DFT results

At the SG4 level, Si2C [#119] (constrained to the Ge2C lattice) shows a density of states N(E) averaged over approximately EF ± 0.2 eV of 0.125 states/eV per atom. At the r²SCAN level, Zr4N2SbS [P-6m2] shows an intrinsic resistivity at 300 K of 30.8 μΩ cm.